Computed values

Q: What does r²SCAN with half a core hole give for an O atom (neighbours Ga at 1.82 Å (which has 4 O), Zn at 1.89 Å (3 O), In at 2.17 Å (6 O)) in amorphous-phase InGaZnO₄ (defect-free, melt-quenched sample 3, broadened by 1 eV, energy scale aligned to the experimental peak of ZnO) (remark: not checked against measurements; a learned potential made the glass)?
A: The peak cross-section of the O K-edge absorption (1st of 3 peaks) is 1.04 Mb, the peak cross-section of the O K-edge absorption (2nd of 3 peaks) is 1.27 Mb and the peak cross-section of the O K-edge absorption (3rd of 3 peaks) is 0.50 Mb.